First-principles data

## rhombohedral Bi(11-20) surface (R-3m), 9.2 Å film
GGA-PBE results
electron work function: 4.1 eV
experimental value: Bi (A7, R-3m): work function = 4.36 eV (photoelectric)

## ordered PtGe0.5Si0.5(100) surface (Pmn2_1), 3.7 Å film
GGA-PBE results
electron work function: 4.8 eV

## ordered Ga0.8Al0.2P(100) surface (I-4), 4.4 Å film
GGA-PBE results
electron work function: 4.3 eV

## GaNbS2Se2 (Pm), two-dimensional structure, 1 layer
PBE+D3(BJ) results
remark: doubtful
electron work function: 5.5 eV

## BeZrB, (11-20) surface slab, about 8 Å thick (on the ordered crystal's own axes)
r²SCAN results
electron work function: 3.8 eV

## TaAsP, (100) surface slab, about 12 Å thick (on the ordered crystal's own axes), with Si for the outermost As
r²SCAN results
electron work function: 4.5 eV

## Sb2SeTe2, arsenic substitutional on tellurium (As_{Te}) (6-fold site) in a sheet, 25% As
GGA-PBEsol results
remark: doubtful
electron work function: 5.4 eV

## AlCu(11-20) surface (P-6m2), 6.9 Å film
DFT-LDA results
electron work function: 4.4 eV

## BiTaS2Se2 (Cm), two-dimensional structure, 2 layers
DFT-LDA results
remark: doubtful
electron work function: 5.8 eV

## NaYBi(100) surface (I4/mmm), 6.7 Å film
WC results
electron work function: 2.7 eV

## LaSbTe(100) surface (P4/nmm), 10.9 Å film
DFT-LDA results
electron work function: 4.5 eV

## TaVC2(10-10) surface (R-3m), 5.3 Å film
GGA-PBEsol results
electron work function: 4.3 eV

## ZrNbCN(11-20) surface (P3m1), 9.4 Å film
GGA-PBE results
electron work function: 3.0 eV

## Th2Al(101) surface (I4/mcm), 11.2 Å film
r²SCAN results
electron work function: 3.1 eV

## CuSe (Pmmn), two-dimensional structure, 2 layers
PBE+D3(BJ) results
electron work function: 4.9 eV

## ordered W0.5Mo0.5Si2(110) surface (Cmme), 7.8 Å film
rev-vdW-DF2 results
electron work function: 5.0 eV

## Li3YBi2(10-10) surface (P-3m1), 12.1 Å film
GGA-PBEsol results
electron work function: 3.7 eV

## Ga3Te2Se, neutral gallium antisite on the tellurium site (Ga_{Te}) (site 1 of 4) in a sheet, 36-atom cell
PBE+D4 results
remark: doubtful
electron work function: 4.6 eV

## Zr2Ti2CrN5(010) surface (Immm), 4.4 Å film
GGA-PBEsol results
electron work function: 2.9 eV

## NiFe(11-20) surface (R-3m), 8.7 Å film
GGA-PBE results
electron work function: 3.8 eV

## ordered NbAs0.5P0.5(010) surface (Pc), 19.1 Å film
GGA-PBE results
electron work function: 4.0 eV

## NaCrSe2 (R-3m), (11-20) surface, 5.6 Å film
GGA-PBE results
electron work function: 4.0 eV

## Hf2TiC3(001) surface (Immm), 14.3 Å film
GGA-PBE results
electron work function: 3.4 eV

## CuAl3(11-20) surface (R-3m), 4.3 Å film
GGA-PBE results
electron work function: 4.4 eV

## B2 IrAl(110) surface, 12.7 Å film
GGA-PBE results
electron work function: 5.0 eV

## fcc Pd(001) surface, 9.7 Å film
GGA-PBE results
electron work function: 5.1 eV
experimental value: Pd (Fm-3m): work function = 5.12 eV (given as minus the chemical potential of the bulk metal)

## L12 TiZn3(111) surface, 4.5 Å film
optB86b-vdW results
electron work function: 4.5 eV

## NaScPd2(110) surface (P4/mmm), 9.1 Å film
GGA-PBE results
electron work function: 3.3 eV

## C, substitutional fluorine impurity (F_{C}) in a sheet, 1 in 32
GGA-PBE results
remark: doubtful
electron work function: 4.8 eV

## WMoReS6 (Cm), two-dimensional structure, 1 layer
r²SCAN+D3(BJ) results
electron work function: 4.3 eV

## TaNbC2 (P-6m2), (11-20) surface, 4.5 Å film
r²SCAN results
electron work function: 3.9 eV

## NbPSe(100) surface (Immm), 3.4 Å film
GGA-PBEsol results
electron work function: 4.4 eV